First-principles data

Li2CdSiSeS2Te [P1] / PET-MAD-S 1.6 (machine-learned potential) / volume per atom: 24 Å3/atom
V2WC2 [#160] / PET-OMat-S (machine-learned potential) / elastic constant C44: 118.7 GPa / Poisson's ratio (Hill): 0.289 / v_L (polycrystal): 6.717 km s⁻¹ / v_t (polycrystal): 3.661 km s⁻¹ / Debye temperature from elastic wave velocities: 551.8 K
PtAu5 [#65], -1.2% equibiaxial strain in (100) / HSE06 / lowest zone-center optical phonon frequency (negative if imaginary): 66.62 1/cm
MgNbCo2 [#123] / PBEsol (remark: doubtful) / average electron speed at the Fermi level: 2.557 10⁵ m/s
Ti2Ru5Ir [#38] / BEEF-vdW / volume per atom: 14 Å3/atom
BaAu2O4 [I41/a], -1.2% uniaxial strain along [001] / r2SCAN / static relative permittivity: 10
CrCu3Te2Se2 [Cmm2] / MS-B86bl / net magnetic moment μ: 0.1 Bohr magnetons per atom
V5In [#65] / r2SCAN / DOS within ~0.4 eV of E_F: 0.860 states/eV per atom
Lu2InGaN4 [#38] / r2SCAN / ΔE_f: -1.0 eV/atom
Ga3P2As [#156], +3% (0001) biaxial strain, out-of-plane dimension fixed / r2SCAN / calculated minimum direct band gap: 1.204 eV
VF2Cl2 [P2/c], at 4.5 GPa / PBEsol+DMFT / largest persistent d-electron local moment in the paramagnet: 1.038 Bohr magnetons / largest equal-time local magnetic moment of any d shell: 1.588 Bohr magnetons
CdMgZnS3 [#9] / r2SCAN / reciprocal of the direction-averaged inverse hole effective mass: 0.496 m_0 / frequency of the highest optical mode at Γ in the computed cell: 349.1 1/cm / mixing energy relative to CdZn2S3 and CdMg2S3 in the Cc structure: 3.561 meV per atom
Al3TaO7 [#20] / HSE06 (remark: doubtful) / reciprocal of the direction-averaged inverse hole effective mass: 2.911 m_0
Ga4AsP2Sb [#82] / HSE06 / mass per unit volume: 4.867 g/cm³ / average nearest-neighbor distance: 2.419 Å / a-axis lattice constant: 5.690 Å / lattice constant c: 11.33 Å / average bond length from P to its 4 closest atoms: 2.385 Å / average bond length from As to its 4 closest atoms: 2.481 Å
SrPdAs [#194] / r2SCAN (remark: without LO-TO splitting) / maximum zone-center phonon frequency (no LO-TO splitting): 223 1/cm
CaMg2Au2 [I4/mmm] / PBEsol / lowest zone-center optical phonon frequency (negative if imaginary): 68.18 1/cm / ρ_ph(300 K) in the ab plane: 9.227 μΩ-cm / phonon resistivity ρ_ph parallel to c at T = 300 K: 7.550 μΩ-cm / electron-phonon interaction constant lambda: 0.281 / mean free path of electrons at 300 K: 14.45 nm